Compound	Symmetry	Case	Method	Mean atomic volume [Å³/atom]
Sr2Ag3In	Cm	at 2 GPa	PET-MAD-S 1.6 (machine-learned potential)	25.4
K2Cd2OSe2	C2/m	+3% biaxial strain in the (010) plane	sX-LDA	25.1